RhPtAl2 [P4/mmm] by PBEsol => lowest optical phonon at the zone centre (negative if imaginary) 104.1 cm⁻¹